DFT results

Compound & Case & Method & Remark & Result \\
\hline
bare (110) face of NiAl & surface Ni atom (bonded to 6 Al and 4 Ni, and to Si of the adsorbate; 0.1 Å below the adsorbate-free surface's top heavy atom) beside reacted Si2Cl6 (split into Cl5Si2 (on Ni) and Cl (on Al and Ni)), coverage 1.08 per nm² & RPBE ΔSCF on r²SCAN+rVV10 geometries & its lab check passed, but had no case like this; other products may be lower & Fermi-referenced Ni 2p3/2 XPS binding energy calibrated to a single measured peak 853.47 eV; E$_{B}$(Ni 2p3/2) − E$_{B}$(substrate Ni 2p3/2) 0.59 eV \\
clean NiSi(010) surface (indexed in Pnma with b as the shortest axis) & surface Ni atom (bonded to 4 Si, and to Cl of the adsorbate; 0.2 Å above the adsorbate-free surface's top heavy atom) beside intact adsorbed AlCl3, coverage 0.89 per nm² & RPBE ΔSCF on r²SCAN+rVV10 geometries & its lab check passed, but had no case like this; the thin slab distorts; the surface is metastable, as it has a lower form; its calibration, in a metal, may not carry over & Fermi-referenced Ni 2p3/2 XPS binding energy calibrated to a single measured peak 852.85 eV \\